Simulation summary

α-cristobalite SiO2(101) surface with 4.9 single silanol groups per nm², band of the Si-O stretch of OH bonded to Si (mixed with the motion of the slab's own bonds; one mode per cell) at the reacting site before the step O-MoCl4* + H2S → O-MoCl3(SH)* + HCl (earlier: MoCl5 binds at O-H and loses Cl as HCl), 1.6 nm² cell by r²SCAN+rVV10 (remark: such values missed their lab check in r2SCAN+rVV10) => ν̃_harm 906 1/cm, harmonic frequency with H replaced by D 920 1/cm